Calculated properties

r²SCAN gives Y$_{4}$B$_{3}$ (space group Pmma) an atomic volume of 20.0 A^3/atom.

r²SCAN predicts that Ba$_{2}$PF (space group Cmcm) has an atomic volume of 30.1 A^3/atom.

r2SCAN+rVV10 gives Ta$_{2}$SbO$_{7}$ (space group Cc) an atomic volume of 12.2 A^3/atom.

r²SCAN gives Be$_{2}$Re (space group P6/mmm) an atomic volume of 9.7 A^3/atom.

r2SCAN+U+rVV10 gives Ti$_{2}$BiO$_{5}$ (space group Pbam) an atomic volume of 12.4 A^3/atom.

r2SCAN+rVV10 gives AlMoO3(PO4) (space group P21) an atomic volume of 13.7 A^3/atom.

r²SCAN gives GaCu$_{5}$O$_{4}$ (space group P2$_{1}$/m) an atomic volume of 11.2 A^3/atom.

r²SCAN gives Pd$_{2}$CoZr (space group Pm) an atomic volume of 15.4 A^3/atom.

r2SCAN+rVV10 predicts that LuY5Cu6Ge6 (space group P3m1) (no spin) has an atomic volume of 18.6 A^3/atom.

r²SCAN predicts that AlTi2N3 (space group P-3m1) has an atomic volume of 10.0 A^3/atom.

r2SCAN+rVV10 predicts that CoRhBi (space group P4/nmm) has an atomic volume of 17.4 A^3/atom.

r2SCAN+rVV10 predicts that Mo$_{2}$WMgSe$_{6}$ (space group C2/c) has an atomic volume of 20.4 A^3/atom.

r2SCAN+rVV10 predicts that MoLaS$_{3}$ (space group Pnma) has an atomic volume of 19.8 A^3/atom.

r²SCAN gives Be6AsP3 (space group I41md) an atomic volume of 13.6 A^3/atom.

r2SCAN+rVV10 predicts that IrSb$_{3}$O$_{6}$ (space group C2/c) (spin polarization neglected) has an atomic volume of 12.7 A^3/atom.

r²SCAN gives GaScO$_{2}$ (space group P$\bar{1}$) an atomic volume of 13.8 A^3/atom.

r2SCAN+rVV10 predicts that HfP2Se7 (space group C2/m) has an atomic volume of 26.2 A^3/atom.

r2SCAN+rVV10 gives Mn$_{2}$GeTaSe$_{6}$ (space group C2/m) an atomic volume of 22.9 A^3/atom.

r2SCAN+rVV10 predicts that TeF2 (space group Pnn2) has an atomic volume of 17.3 A^3/atom.

r²SCAN predicts that Li2Zn3P2H2 (space group P3m1) has an atomic volume of 17.3 A^3/atom.

r²SCAN predicts that AgTlS$_{2}$ (space group P2/c) has an atomic volume of 25.7 A^3/atom.

r2SCAN+rVV10 predicts that Ni4Pd (space group I4/mmm) has an atomic volume of 11.4 A^3/atom.

HSE gives TlFeO4C (space group Pnma) an atomic volume of 13.3 A^3/atom.

r²SCAN predicts that Bi$_{4}$Sn$_{2}$Cu$_{2}$Sr (space group P3m1) has an atomic volume of 32.4 A^3/atom.